Simulation summary

Compound & Space group & Case & Functional & Remark & Work function [eV] \\
\hline
Sb3AsS6 & - & I substituting for S (site 4 of 6) in a sheet, 1 in 18 & PBEsol & - & 4.51 \\
Hf2Co3Si4 & P2_1/c & (001)-oriented surface, d_slab = 9.6 Å & PBEsol & - & 4.54 \\
VWMoRu & F-43m & (110)-oriented surface, d_slab = 8.7 Å & r2SCAN & - & 4.80 \\
trirutile Ta2VO6 & - & (100)-oriented surface, d_slab = 7.1 Å & PBEsol & not the ground state & 4.87 \\
MnPt2Ni9 & - & (0001) film, about 12 Å thick ({111} on the underlying cubic axes), with Co for the outermost Ni & HISS & - & 4.87 \\
Sc3Ru2Ir & - & (10-10)-oriented slab, approximately 8 Å thick, {211} in cubic notation, with rhodium replacing the outermost iridium & r2SCAN & - & 3.62 \\
Co2NiCu2 & I4mm & (110)-oriented surface, d_slab = 3.5 Å & r2SCAN & - & 4.73 \\
Ti2Pd2In & - & (100)-oriented slab, ≈11-Å-thick layer, indices in the ordered crystal's lattice basis & HSE06 & doubtful: the cells may be in different spin or electronic states, so their differences needn't come from the stated change & 3.77 \\